| Crystal | Space group | Case | Method | Remark | Result |
|---|---|---|---|---|---|
| CoNiCuSi | F-43m | - | EV93 | - | DOS within ~0.4 eV of E_F 0.608 states/eV per atom; spin polarisation near the Fermi level -1.26 % |
| Ga3BNAs3 | P1, triclinic | neutral antisite Ga on the As sublattice (Ga_As) (next to 4 Ga), 32-atom cell | r2SCAN meta-GGA | - | DOS within ~0.4 eV of E_F 0.124 states/eV per atom |
| Pd9TaY2 | P4/mmm, tetragonal | neutral Pd monovacancy (V_Pd) (site 4 of 4), 24-atom cell | r2SCAN+rVV10+SOC | - | DOS within ~0.4 eV of E_F 0.203 states/eV per atom |
| W4V5 | P-3m1, trigonal | - | r2SCAN+SOC | - | DOS within ~0.4 eV of E_F 0.965 states/eV per atom |
| PdSe | P42/m | Fe substituting for Pd (site 2 of 3), 1 in 16 | r2SCAN meta-GGA | - | DOS within ~0.4 eV of E_F 0.254 states/eV per atom; spin polarisation near the Fermi level -38.76 %; total spin magnetic moment of the cell 2.495 μ_B; largest on-site spin moment 2.703 μ_B |
| MoReS3Te | Pm | Bi substituting for Mo (3-fold site), 1 in 4 | HSEsol | - | DOS within ~0.4 eV of E_F 0.270 states/eV per atom |
| PdMnNb2 | P4/mmm, tetragonal | substitutional Cu impurity at the Pd site (Cu_Pd), 1 in 8 | r2SCAN+rVV10 | - | DOS within ~0.4 eV of E_F 0.726 states/eV per atom |
| Nb4SeS7 | P3m1 | - | DFT-LDA | - | DOS within ~0.4 eV of E_F 0.539 states/eV per atom |
| NiPt4La | P-31m, trigonal | substitutional Ir impurity at the Pt site (Ir_Pt) (6-fold site), 1 in 24 | r2SCAN+SOC | - | DOS within ~0.4 eV of E_F 0.727 states/eV per atom |
| MnTa3 | Pm-3n, cubic | substitutional W impurity at the Ta site (W_Ta), 1 in 24 | BEEF-vdW | - | DOS within ~0.4 eV of E_F 1.042 states/eV per atom |
| BiCu4Au8 | C2/m, monoclinic | neutral Au monovacancy (V_Au) (site 1 of 4), 26-atom cell | r2SCAN meta-GGA | - | DOS within ~0.4 eV of E_F 0.332 states/eV per atom |
| IrTi2 | I4/mmm, tetragonal | - | MS-PBEl | - | DOS within ~0.4 eV of E_F 0.511 states/eV per atom |
| HfNbMnCo | F-43m | neutral Mn-on-Co antisite, 32-atom cell | r2SCAN meta-GGA | - | DOS within ~0.4 eV of E_F 0.513 states/eV per atom; spin polarisation near the Fermi level 43.43 %; total spin magnetic moment of the cell 7.394 μ_B; largest on-site spin moment 1.505 μ_B |
| Ni2LaGeN | C2/c, monoclinic | neutral Ge monovacancy (V_Ge), 30-atom cell | DFT-LDA | - | DOS within ~0.4 eV of E_F 0.706 states/eV per atom |
| AlMgPd2 | P4/mmm, tetragonal | - | optB88-vdW | - | DOS within ~0.4 eV of E_F 0.357 states/eV per atom |
| Ti8C5 | R-3m, rhombohedral | substitutional Zn impurity at the Ti site (Zn_Ti) (3-fold site), 1 in 16 | r2SCAN meta-GGA | - | DOS within ~0.4 eV of E_F 0.479 states/eV per atom |
| δ′-niobium nitride | P6_3/mmc, hexagonal | substitutional Hf impurity at the Nb site (Hf_Nb), 1 in 18 | DFT (PBEsol) | - | DOS within ~0.4 eV of E_F 0.239 states/eV per atom |
| Mo14WTa | P4/mmm, tetragonal | - | HSE03 | - | DOS within ~0.4 eV of E_F 0.450 states/eV per atom |
| Pt2CuZn | I4/mmm | - | r2SCAN+SOC | - | DOS within ~0.4 eV of E_F 0.417 states/eV per atom |
| Hf2Sn | I4/mcm | - | revTPSS | - | DOS within ~0.4 eV of E_F 0.453 states/eV per atom |
| In4Rh | P2/m, monoclinic | neutral interstitial In (In_i), 30-atom cell | HSEsol | - | DOS within ~0.4 eV of E_F 0.421 states/eV per atom |
| CaNb2Ru3 | P4/mmm | - | r2SCAN+rVV10 | - | DOS within ~0.4 eV of E_F 0.568 states/eV per atom |
| Co2MgO3 | Immm, orthorhombic | - | BEEF-vdW | not the ground state | DOS within ~0.4 eV of E_F 0.910 states/eV per atom; largest on-site spin moment 2.577 μ_B |
| PdMg3Ca2 | R-3m, rhombohedral | - | DFT (PBEsol) | - | DOS within ~0.4 eV of E_F 0.629 states/eV per atom |